DFT results

AgLi₃Ba₄As₄ (space group Imm2)
functional: DFT-r2SCAN
cell volume per atom: 27.4 Å³/atom

Co₂Mn₂YLaP₄ (space group C222)
functional: MACE-MPA-0 (machine-learned potential)
cell volume per atom: 14.8 Å³/atom

SnTiBa₂O₆ (space group Fm3̄m)
functional: DFT-PBEsol
cell volume per atom: 13.2 Å³/atom

ordered Sr₀.₅Ca₀.₅Te (space group R3m)
functional: DFT-r2SCAN
remark: without LO-TO splitting
highest-frequency Γ mode without LO–TO splitting: 207 1/cm